| formula | symmetry | case | theory | result | experiment |
|---|---|---|---|---|---|
| Au4Ga3 | I4/mmm | (101) surface, ending in half a plane of Ga over Au | r2SCAN meta-GGA | surface energy γ 0.67 J/m² | - |
| zinc-blende GaAs | F-43m | Cr on Ga's site | r2SCAN with HSE06 band edges | (+/0) donor level above the valence band 0.19 eV; (0/−) acceptor level above the valence band 0.83 eV; (0/−) acceptor level below the conduction band 0.52 eV | GaAs (F-43m): defect level above the valence band = 0.4 eV (for Cr, donor, substitutional, absorption photoionization), defect level above the valence band = 0.7 eV (for Cr, 300 K, acceptor), defect level below the conduction band = 0.75 eV (for Cr, deep acceptor, Ga site) |